the Sc₅InN₆(100) surface (C2/m, monoclinic) (d_slab = 14.3 Å) was studied in DFT-PBEsol, where its electron affinity equals 3.37 eV.
Within DFT-r2SCAN, WCrPN (P3m1, trigonal) (remark: doubtful) is found to have a density of states within about 0.4 eV of the Fermi level of 0.628 states/eV per atom.
CsRbSnBr₂Cl₄ (I4̄m2, tetragonal) was studied in DFT-PBE, where its energy of mixing from CsRbSnBr6 and CsRbSnCl6 in the F-43m structure equals 3.036 meV/atom.
the Ge₂N₂O(010) surface (Cmc2₁, orthorhombic) (d_slab = 8.8 Å) was studied in HSE06@PBE, where its computed smallest direct gap equals 2.789 eV.
N substituting for O in scheelite SrWO4 (I41/a) (12.5% N) was studied in DFT-r2SCAN, where its lattice constant a equals 5.468 Å, its lattice constant c equals 12.03 Å, its mean distance from the doped site to its nearest neighbour equals 1.859 Å and its change in volume per atom equals 1.534 %.
The (11-20) surface of AlB2P3 (P3m1) (6.8 Å film) was studied in RPBE (remark: doubtful: it includes the strain energy of another functional's geometry), where its surface energy equals 0.81 J/m2.
the AlIn₂Ga₃As₆(101̄0) surface (P31m, trigonal) (d_slab = 18.4 Å) was studied in DFT-PBEsol, where its surface energy equals 0.54 J/m2.
A neutral Li vacancy in LiAlO2 (P41212) (32-atom cell) was studied in DFT-PBEsol, where its net spin moment of the cell equals 1 μB and its largest spin moment on one atom equals 0.140 μB.
Within DFT (LDA), the Ta₂AsP(100) surface (Imm2, orthorhombic) (d_slab = 8.4 Å) is found to have a computed band gap of 0.00 eV.
ThWB₄ (Cmmm, orthorhombic) was studied in DFT-r2SCAN, where its lattice constant a equals 7.513 Å, its lattice constant b equals 9.653 Å and its lattice constant c equals 3.762 Å.
In experiments on InP (cubic, F-43m), the electron affinity is 4.4 eV. Within HSE06@PBE, the (10-10) surface of wurtzite InP (P63mc) (10.7 Å film) is found to have an electron affinity of 3.70 eV.
Substitutional In on the Ge site in a sheet of GeGaSbTe₄ (1 out of 4) was studied in DFT-PBEsol, where its lattice constant a equals 4.115 Å, its height between the outermost atoms equals 10.52 Å, its mean distance from the doped site to its 3 nearest neighbours equals 2.853 Å and its change in area per atom equals 1.298 %.
Within PBE+D3(BJ), a neutral W vacancy (site 1 of 2) in W3MoS8 (Imm2) (24-atom cell, from the pure elements) is found to have a defect formation energy of 6.68 eV.
Within DFT-PBEsol, the Fe₃Co(010) surface (Immm, orthorhombic) (d_slab = 7.9 Å) is found to have a mean distance to the nearest neighbour of 2.392 Å, a distance between the film's outermost nuclei of 5.946 Å and a shortest distance between two atoms of 2.349 Å.
Ni2MgSn (Fm-3m) was studied in DFT-PBE, where its density of states within about 0.2 eV of the Fermi level equals 0.499 states/eV per atom and its mean Fermi velocity equals 6.471 10⁵ m/s.
Within MACE-MPA-0+D3(BJ) (machine-learned potential), SnGe₂SiO₈ (Pmmm, orthorhombic) is found to have a volume of 9.9 Å³/atom.
The neutral Ga vacancy (6-fold site) in Ga₂SiO₅ (Pnma, orthorhombic) (supercell of 32 atoms) was studied in DFT-PBE, where its mean outward shift of the defect site's first shell of neighbours equals 0.203 Å and its largest shift of a host atom equals 0.361 Å.
The (010) surface of WMo (Cmmm) (11.1 Å film) was studied in DFT-PBE, where its density of states within about 0.2 eV of the Fermi level equals 0.733 states/eV per atom.
A 2D sheet of BiSbSeTe₂ (C2/m, monoclinic) (2-layer) was studied in PBEsol+D3(BJ), where its electron affinity equals 4.48 eV.
Within DFT-HSE06, the Pb₃SSeTe(112̄0) surface (P3m1, trigonal) (d_slab = 6.6 Å) is found to have a computed band gap of 1.18 eV.
MgCd₃O₄ (Pm3̄m, cubic) was studied in revTPSS, where its energy of formation equals -1.39 eV/atom.
In the lab, ZnO (P63mc) shows an ionisation energy of 7.47 eV. the BCT-ZnO(100) surface (d_slab = 8.3 Å) was studied in DFT-PBEsol, where its ionization energy equals 5.63 eV.
F substituting for O in Li2CuO2 (Immm) (10% F) was studied in DFT-PBE (remark: doubtful), where its computed widest gap near the Fermi level equals 0.771 eV.
A 2D sheet of Sn₃GeTe₂S₂Se₄ was studied in HSEsol (remark: doubtful: this k-mesh is coarse for a metal), where its work function equals 5.13 eV.
A neutral Al-on-Mo antisite in CsAlMo2O8 (P-3m1) (36-atom cell) was studied in DFT-PBEsol, where its net spin moment of the cell equals 3 μB and its largest spin moment on one atom equals 0.795 μB.
Within PET-MAD-S 1.6 (machine-learned potential), substitutional Mg on the In site in In₂GaAlSb₄ (Pmm2, orthorhombic) (1 out of 8) is found to have a substitution energy of -0.07 eV.
Within DFT-PBEsol, the InBP₂(112̄0) surface (R3m, rhombohedral) (d_slab = 3.6 Å) is found to have a surface energy of 0.26 J/m2.
A 2D sheet of NbSe₂ was studied in DFT-PBE, where its lattice constant a equals 3.476 Å and its height between the outermost atoms equals 3.343 Å.
Within vdW-DF2, the MgSnN₂(112̄0) surface (P3m1, trigonal) (d_slab = 3.5 Å) (remark: doubtful: it includes the strain energy of another functional's geometry) is found to have a surface energy of 1.19 J/m2.
the Cd₂AsCl(112̄0) surface (P3m1, trigonal) (d_slab = 6.6 Å) was studied in DFT-r2SCAN (remark: doubtful: it includes the strain energy of another functional's geometry), where its surface energy equals 0.22 J/m2.
the MoNiSi(110) surface (F4̄3m, cubic) (d_slab = 5.9 Å) was studied in DFT-PBE, where its surface energy equals 1.47 J/m2.
The (10-10) surface of ScGaN2 (R-3m) (3.6 Å film) was studied in DFT-PBEsol, where its electron affinity equals 3.49 eV.